{"compound": "elementary step AlClI2* → AlClI* + I* on the Al/Cu-terminated θ-CuAl2(101) surface", "method": "r2SCAN+rVV10//rev-vdW-DF2", "remark": "this method puts whole depositions too far uphill", "reaction energy (each species adsorbed separately) [eV]": -0.15}
{"compound": "Ge(110), with one H on each top Ge atom", "system": "etch step (*Ge)(*GeH)GeF2 + HF(g) + H2O(g) → (*GeH)GeF3 + *GeH + H2O(g) (HF breaking the Ge-Ge back bond, with H2O as the proton's relay; once the site has reacted with 1 HF), 1.36 nm² cell", "method": "r2SCAN+rVV10", "remark": "not checked against measurements; other bonds change too", "reaction energy (from the separated reactants to the separated products) [eV]": 0.72, "reaction energy (from the separated reactants to the adsorbed products, before desorption) [eV]": 0.37}
{"compound": "reaction Si2H6* → 2 SiH3* on Si-terminated PtSi(011) (axes b < a < c) precovered with 3.8 CH3 per nm²", "system": "cell cross-section 1.58 nm^2", "method": "r2SCAN+rVV10//rev-vdW-DF2", "remark": "not checked against measurements", "reaction energy (each species adsorbed separately) [eV]": -1.66}
{"compound": "SiHCl3* dissociation to SiHCl2* + Cl* over Si-precovered, Si-terminated Mo3Si(110) (8.9 adatoms/nm²)", "system": "cell cross-section 1.35 nm^2", "method": "RPBE//rev-vdW-DF2", "remark": "not checked against measurements", "reaction energy (each species adsorbed separately) [eV]": -0.82}